Simulation summary

Compound, Space group, Case, Theory, Remark, Result
Mo3Si, "Pm-3n, #223", "vacancy-mediated Cr diffusion, on Mo's site, paired with a vacancy of Mo", r²SCAN, not checked against measurements, solute-vacancy binding energy (positive if they attract) 0.02 eV
rhombohedral perovskite LaAlO3, -, "Ca–H complex (Ca_La–H_i), charge 0, C1 symmetry, local vibrational mode: the 2nd highest of 3, a bend or wag of H across its bond to O", RPBE at r2SCAN's lattice, -, harmonic wavenumber 1071 cm-1
additional zirconium atom in the amorphous Mo2C matrix, -, "relaxed from the largest voids, mean over sites", PBEsol on r2SCAN geometries, the same calculation in r2SCAN missed its lab check; a learned potential made the glass; other atoms move most in some hops; single hops understate the barrier to diffusion, barrier of the easiest single hop 3.53 eV; solution energy at the easiest hop's saddle (against bulk Zr) 3.59 eV
amorphous Al3O3N, -, "one Kr atom, at one cell's lowest site, centred 2.11 Å from the nearest atom of the undisturbed glass, closest contact Kr to O 2.55 Å, at rest", r2SCAN+rVV10, a learned potential made the glass, Bader charge of Kr -0.05 e; largest displacement of an atom of the glass 0.61 Å; strain energy of the glass 0.97 eV
polar o-HfO2 with 12.5% of the cations replaced by Al and 3.12% of the O sites left vacant as compensation, -, "(001) film at 0% biaxial strain, one quasi-random Hf28Al4O62 cell, uniform polarization reversal with oxygen crossing the cation planes, through Pbcm", r2SCAN+rVV10, not checked against measurements; a more distorted form of the stress-free polar phase is lower, "switching barrier 182.5 meV per formula unit; energy of the reversed state relative to the start, with the dopants left in place 17.5 meV per formula unit; spontaneous polarization (half the charge switched along c) 87.0 μC/cm²"
adsorbate-free Ag(111), -, "Cl atom (in Cl3Ti; bonded to Ti; one of 3 alike) of the adsorbed product of the step TiCl4 → TiCl3* + Cl*, coverage 0.87 per nm²", RPBE ΔSCF on r2SCAN+rVV10 geometries, not checked against measurements; the product may have lower forms, "core-level Cl 2p3/2 binding-energy shift (relative to Cl bonded to Ti in gaseous TiCl4, after adding the adsorbate-free surface's work function) -2.88 eV"
the product complex of the gas-phase ligand exchange Zr(N(CH3)2)4 + AlCl3 → Zr(N(CH3)2)3Cl + Al(N(CH3)2)Cl2, -, singlet, ωB97X-D3(BJ), -, Zr-N distance (bond that the reaction breaks) 2.37 Å; Zr-N Mayer bond order (bond that the reaction breaks) 0.40; Al-Cl distance (bond that the reaction breaks) 4.81 Å; Al-Cl Mayer bond order (bond that the reaction breaks) 0.00; Zr-Cl distance (bond that the reaction forms) 2.44 Å; Zr-Cl Mayer bond order (bond that the reaction forms) 1.02
zinc blende ZnO with Se on 8.33% of the anion sites, -, "stress-free, Zn48O44Se4 cell", GGA-PBEsol, not checked against measurements, energy relative to the wurtzite phase 18.2 meV per formula unit
SiMe4 adsorbed on amorphous HfO2 with 6.7 F per nm², -, "coverage 0.84 per nm², intact", r2SCAN+rVV10, "one small patch, and a learned potential made the glass; the surface is metastable, as it has a lower form", net Bader charge on the adsorbate 0.04 e; vacuum level shift on adsorption -0.44 eV
clean InN(0001)-(2×2) surface with In adatoms, -, "reaction Si2H6(g) → SiH3* + SiH3* (dissociative adsorption; SiH3 goes to the In adatom and SiH3 to the In rest atom) at an adatom and the nearest rest atom (bare In and bare In), 1.30 nm² cell", HSE06-D3(BJ)//r2SCAN+rVV10, r2SCAN+rVV10 missed its lab check on barriers; a lower path may exist; its electronic state is in doubt; the surface has already gained unpaired spins, activation barrier (from the adsorbed state) 1.11 eV; overall barrier (largest rise from any state to a later one) 1.11 eV
4H-SiC, P63mc, "P on Si's site next to interstitial C, in its lowest form at each charge", r²SCAN, the spin is unsure; not checked against measurements, "lowest principal value of the elastic dipole (positive if it expands the crystal) (charge +1, Fermi level at the valence band top) 8.4 eV; middle principal value of the elastic dipole (positive if it expands the crystal) (charge +1, Fermi level at the valence band top) 8.9 eV; highest principal value of the elastic dipole (positive if it expands the crystal) (charge +1, Fermi level at the valence band top) 28.8 eV"
α-AlF3(01-12) at its fivefold site, -, "ligand transfer F* + SiHCl(CH3)2 → Cl* + SiHF(CH3)2, which hands Cl to a top Al atom (originally bonded to 5 F), 1.92 nm² cell", rev-vdW-DF2//r2SCAN+rVV10, not checked against measurements, energy of the most strongly bound state found (relative to the separated reactants) -1.48 eV